First-principles data

## SnRhEr (P$\bar{6}$2m), (11$\bar{2}$1)-oriented surface
r²SCAN results
surface energy γ: 1.2 J m⁻²

## AlGa$_{2}$N$_{3}$ (Imm2)
HSE06 results
HSE06 minimum same-k energy spacing from the lowest conduction band to the next near the conduction band minimum (up to 5 eV): 2.95 eV

## Sc$_{3}$SiN (P4/mbm), (100)-oriented surface
r²SCAN results
surface energy γ: 1.4 J m⁻²

## CaSb$_{2}$Te$_{4}$ (R$\bar{3}$m)
r²SCAN results
magnetic moment per atom: 0.0 Bohr magnetons per atom